With r2SCAN, we obtain for an additional zinc atom in the amorphous Ru46W28N26 matrix (relaxed from the largest voids, mean over sites) (remark: not checked against measurements; a learned potential made the glass; the glass settled further at some sites; an estimate, as the glass settled further at some sites) a solution energy (against bulk Zn) of 0.09 eV.
With RPBE on r²SCAN geometries, we obtain for Cr on Si's site in NiSi [Pnma] (rich limits set by the pure elements or spontaneous vacancies, ignoring other compounds) (remark: not checked against measurements) a solution energy (Ni-rich, Cr from bulk Cr) of 0.83 eV and a solution energy (Si-rich, Cr from bulk Cr) of 1.76 eV.